Simulation summary

formula & space group & method & result \\
\hline
Rb2KCrI6 & R-3 & r²SCAN+U+rVV10 & electrons per atom (filled shells, Rb 4p) 6.0; band centre from the valence band top (filled shells, Rb 4p) -10.00 eV; electrons per atom (filled shells, K 3p) 6.0; band centre from the valence band top (filled shells, K 3p) -13.00 eV; electrons per atom (filled shells, Cr 3d) 4.6; band centre from the valence band top (filled shells, Cr 3d) -2.20 eV \\
sodium permanganate (NaMnO$_{4}$) & No. 14 & DFT (r2SCAN) & electrons per atom (filled shells, Mn 3d) 4.7; band centre from the valence band top (filled shells, Mn 3d) -4.17 eV; electrons per atom (filled shells, O 2p) 4.6; band centre from the valence band top (filled shells, O 2p) -1.98 eV \\
Ga$_{2}$Ni$_{7}$Sc$_{3}$ & No. 166 & DFT (r2SCAN) & electrons per atom (filled shells, Ga 4p) 2.6; band centre from the Fermi level (filled shells, Ga 4p) -3.96 eV \\
AgCu$_{2}$Sr & No. 160 & DFT (r2SCAN) & electrons per atom (filled shells, Cu 3d) 9.8; band centre from the Fermi level (filled shells, Cu 3d) -2.73 eV; electrons per atom (filled shells, Ag 4d) 9.9; band centre from the Fermi level (filled shells, Ag 4d) -5.30 eV \\
PdNiY$_{2}$O$_{6}$ & No. 12 & r²SCAN+U & electrons per atom (filled shells, O 2p) 5.0; band centre from the valence band top (filled shells, O 2p) -2.95 eV \\
UNd$_{2}$Ca$_{3}$N$_{6}$ & No. 12 & DFT (r2SCAN) & electrons per atom (filled shells, Nd 5d) 1.6; band centre from the valence band top (filled shells, Nd 5d) -1.70 eV; electrons per atom (filled shells, U 6d) 2.0; band centre from the valence band top (filled shells, U 6d) -2.24 eV; electrons per atom (filled shells, U 5f) 2.6; band centre from the valence band top (filled shells, U 5f) -0.99 eV \\
Ag$_{2}$Mn$_{3}$P$_{4}$O$_{14}$ & No. 2 & r²SCAN+U & electrons per atom (filled shells, Ag 4d) 9.9; band centre from the valence band top (filled shells, Ag 4d) -1.65 eV; electrons per atom (filled shells, Mn 3d) 5.2; band centre from the valence band top (filled shells, Mn 3d) -2.05 eV; electrons per atom (filled shells, P 3p) 1.1; band centre from the valence band top (filled shells, P 3p) -6.52 eV \\
Zr2NiPd3Al2 & P3m1 & DFT (r2SCAN) & electrons per atom (filled shells, Zr 4d) 2.9; band centre from the Fermi level (filled shells, Zr 4d) -2.39 eV; electrons per atom (filled shells, Ni 3d) 8.8; band centre from the Fermi level (filled shells, Ni 3d) -1.96 eV; electrons per atom (filled shells, Pd 4d) 9.2; band centre from the Fermi level (filled shells, Pd 4d) -3.91 eV \\
PtLa$_{2}$Ge$_{2}$ & No. 12 & DFT (r2SCAN) & electrons per atom (filled shells, Ge 4s) 1.4; band centre from the Fermi level (filled shells, Ge 4s) -8.67 eV; electrons per atom (filled shells, Ge 4p) 2.9; band centre from the Fermi level (filled shells, Ge 4p) -2.60 eV \\
Ta4MoC4 & I4/m & DFT (r2SCAN) & electrons per atom (filled shells, Ta 5d) 3.8; electrons per atom (filled shells, Mo 4d) 5.2; band centre from the Fermi level (filled shells, Mo 4d) -2.99 eV; electrons per atom (filled shells, C 2p) 3.3; band centre from the Fermi level (filled shells, C 2p) -5.11 eV \\
GaRhCoZr & No. 216 & DFT (r2SCAN) & electrons per atom (filled shells, Ga 4s) 1.2; band centre from the Fermi level (filled shells, Ga 4s) -7.36 eV; electrons per atom (filled shells, Ga 4p) 2.5; band centre from the Fermi level (filled shells, Ga 4p) -3.34 eV \\
Sr$_{2}$Pd$_{4}$GeBi$_{3}$ & No. 115 & DFT (r2SCAN) & electrons per atom (filled shells, Bi 6s) 1.7; band centre from the Fermi level (filled shells, Bi 6s) -11.35 eV; electrons per atom (filled shells, Bi 6p) 3.6; band centre from the Fermi level (filled shells, Bi 6p) -3.05 eV \\
AuAg$_{3}$Sr$_{2}$Sb$_{4}$ & No. 115 & r²SCAN+rVV10 & electrons per atom (filled shells, Sb 5p) 4.0; band centre from the Fermi level (filled shells, Sb 5p) -3.10 eV \\
CaTi2O5 & Pbam & DFT (r2SCAN) & electrons per atom (filled shells, Ti 3d) 2.0; band centre from the valence band top (filled shells, Ti 3d) -2.93 eV; electrons per atom (filled shells, O 2p) 5.0; band centre from the valence band top (filled shells, O 2p) -2.02 eV \\
Co$_{11}$Gd$_{3}$B$_{4}$ & No. 191 & DFT (r2SCAN) & electrons per atom (filled shells, Gd 5d) 2.4; band centre from the Fermi level (filled shells, Gd 5d) -2.91 eV; electrons per atom (filled shells, Gd 4f) 7.0; band centre from the Fermi level (filled shells, Gd 4f) -4.66 eV; electrons per atom (filled shells, Co 3d) 7.8; band centre from the Fermi level (filled shells, Co 3d) -2.47 eV \\
TlAgS$_{2}$O$_{8}$ & No. 12 & DFT (r2SCAN) & electrons per atom (filled shells, Tl 6s) 0.7; band centre from the valence band top (filled shells, Tl 6s) -7.61 eV; electrons per atom (filled shells, Tl 6p) 0.7; band centre from the valence band top (filled shells, Tl 6p) -6.71 eV; electrons per atom (filled shells, Ag 4d) 9.9; band centre from the valence band top (filled shells, Ag 4d) -0.86 eV \\